Simulation summary

Within r2SCAN, the 193Ir Mössbauer spectrum of La3IrAg (space group Pnma) is found to have a quadrupole splitting (Ir) of 5.96 mm/s, a field gradient Vzz (Ir) of 38.5 ×10²¹ V/m² and a field gradient's asymmetry (Ir) of 0.15.
Pd₂Si(101̄0) grown on TaS₃(102̄) was studied in r²SCAN+rVV10, where its work of separation equals 1.11 J/m², its shortest distance across equals 2.17 Å and its contact potential equals -0.02 eV.
HfAuZn (space group P-6m2) was studied in r2SCAN, where its quadrupole coupling size (Au) equals 409 MHz and its highest NQR line (Au) equals 204 MHz.
Within r2SCAN, AlAuPd₆ (space group P4/mmm) is found to have a field gradient Vzz (Au) of 2.40 ×10²¹ V/m², a field gradient's asymmetry (Au) of 0.00, a quadrupole coupling size (Au) of 31.8 MHz and a highest NQR line (Au) of 15.9 MHz.
PtCs₂TeO₆ (space group P3̄m1) (calculated at 300 K) was studied in r2SCAN, where its frequency below which heat is carried in 100 nm grains (50%) equals 184 cm-1 and its frequency below which heat is carried in 100 nm grains (90%) equals 333 cm-1.
Within r²SCAN+SOC, LaNi4Cu (space group P-6m2) is found to have an orbital moments (spins along a, La) of -0.005 μB.
6-MnP₄ was studied in r²SCAN+SOC (remark: The undoped crystal's own electrons and holes change the coefficient by 10 μV/K or more up to 10¹⁸ per cm³ at 600 K and up to 10¹⁹ at 900 K, and the second set's often at heavier doping and lower temperature too. Those values hang on the gap, and on giving electrons and holes the same relaxation time. r2SCAN usually makes a gap too narrow), where its undoped conductivity over relaxation time (best conducting, 300 K) equals 7.6e-06 ×10¹⁸ per Ω m s and its undoped conductivity over relaxation time (second, 300 K) equals 5.5e-06 ×10¹⁸ per Ω m s.
Oxygen-site chlorine in SrBa₄O₅ (space group I4/m) (2b site (0, 0, 0.5), under growth conditions most favorable to the defect) was studied in r²SCAN with HSE06 band edges (remark: further charges may be stable), where its formation energy with Fermi level in mid gap equals -0.61 eV.